DFT results

1. LiPuBr3 (space group P21/m): r²SCAN+U net magnetization 1.20 μB per atom
2. Rb3Sc2US6 (space group C2/m): r²SCAN+rVV10 net magnetization 0.25 μB per atom
3. BaCuCrF7 (space group C2): r²SCAN+U net magnetization 0.00 μB per atom
4. Ti2TaPd9 (space group P4/mmm): r2SCAN meta-GGA net magnetization 0.00 μB per atom
5. CrRh8 (space group I4/mmm): r2SCAN meta-GGA net magnetization 0.03 μB per atom
6. AgMgCr2O8 (space group C2/m): r2SCAN meta-GGA net magnetization 0.00 μB per atom
7. ordered La5Sn1.5Ge1.5 (space group P-62m): r2SCAN meta-GGA net magnetization 0.29 μB per atom
8. Cu2OsCl6 (space group R-3): r²SCAN+rVV10 net magnetization 0.00 μB per atom
9. CuMnSn2Se5 (space group Cmc21): r2SCAN meta-GGA net magnetization 0.34 μB per atom
10. V14WFe (space group Cmmm): r2SCAN meta-GGA net magnetization 0.13 μB per atom
11. CuP2TeO8 (space group P21/m): r²SCAN+U net magnetization 0.00 μB per atom
12. V2Ru3Ga (space group P4/mmm): r2SCAN meta-GGA net magnetization 0.12 μB per atom
13. Nb2V2W3 (space group C2/m): r2SCAN meta-GGA net magnetization 0.13 μB per atom
14. Ba2TaNbO6 (space group Fm-3m): r2SCAN meta-GGA net magnetization 0.00 μB per atom
15. Pd13Pt3 (space group Amm2): r2SCAN meta-GGA net magnetization 0.42 μB per atom
16. V3Rh3Pd2 (space group Immm): r2SCAN meta-GGA net magnetization 0.00 μB per atom